First-principles data

PBEsol gives SrAg4Zn in P-6m2 a DOS within ~0.4 eV of EF of 0.387 states/eV per atom, a G_VRH of 27.53 GPa, a Young's modulus (Voigt–Reuss–Hill average) of 73.63 GPa, an elastic constant C11 of 107.7 GPa, an elastic constant C12 of 47.67 GPa and an elastic constant C13 of 61.83 GPa. r2SCAN gives the (010) facet of scandium indium gallium nitride (ScIn2GaN4) in #8 (film thickness 8.0 Å) a work function φ of 4.45 eV. PET-OMat-S (machine-learned potential) gives Re6Fe6Al3Ga in Fmm2 a bulk modulus of 192 GPa. PBEsol predicts that Ti2CO in P4/mmm has a DOS within ~0.4 eV of EF of 0.439 states/eV per atom, a G_VRH of 173.5 GPa, a Young's modulus (Voigt–Reuss–Hill average) of 426.1 GPa, an E_mix (ref. TiC and TiO, both Fm-3m) of -124.7 meV per atom, a polycrystalline Poisson's ratio ν (Hill average) of 0.228 and a polycrystalline P-wave velocity of 9.616 km/s. MS-B86bl predicts that the (100) surface of YRhPO in P4/nmm (5.9 Å film) has a work function φ of 3.92 eV. r2SCAN+rVV10 predicts that the (001) facet of iron titanium oxide (FeTi2O5) in #63 (film thickness 10.0 Å) has an ionisation energy of 4.12 eV. PBEsol predicts that K2AuI2Br3 in #1 has a V/N of 35.9 A^3/atom. r2SCAN predicts that the (110) surface of Sc4Rh5In in P4/mmm (4.5 Å film) has a surface energy of 1.57 J/m2. PET-OMAD-S+D3(BJ) (machine-learned potential) gives indium telluride (In2Te5) in #12 a G_VRH of 17.37 GPa, a Young's modulus (Voigt–Reuss–Hill average) of 44.24 GPa and a polycrystalline Poisson's ratio ν (Hill average) of 0.274. PET-OMat-S (machine-learned potential) predicts that Gd6AsO8 in Cm (far pair) (remark: doubtful: the cells may differ in a second way, such as a distortion that only some of them made, so their differences needn't come from the stated change) has a pair binding energy (negative = bound) of -3.964 eV. r2SCAN+SOC gives a lead substitutional on gallium (PbGa) (8-fold site) in Zr-Ga compound Zr5Ga4 in #193 (1 out of 16) a substitution energy E_sub of 1.56 eV. r2SCAN predicts that a neutral copper vacancy defect (VCu) (site 1 of 3) in Cu-Zn compound Cu3Zn in #12 (32-atom supercell) has a DOS within ~0.4 eV of EF of 0.258 states/eV per atom. HISS gives a neutral scandium vacancy defect (VSc) in Mg-Sc-Au-Al compound Mg2ScAu4Al in #166 (32-atom supercell) a DOS within ~0.4 eV of EF of 0.302 states/eV per atom. PBEsol predicts that the Rh-Al compound Rh2Al5 in #194 has a DOS within ~0.4 eV of EF of 0.175 states/eV per atom. PBEsol predicts that a neutral copper self-interstitial (Cu_{i}) in Pt-Au-Cu compound PtAu2Cu4 in #139 (28-atom supercell) has a DOS within ~0.4 eV of EF of 0.332 states/eV per atom. WC gives Ru2IrCuAl2 in P4/mmm a DOS within ~0.2 eV of EF of 0.995 states/eV per atom.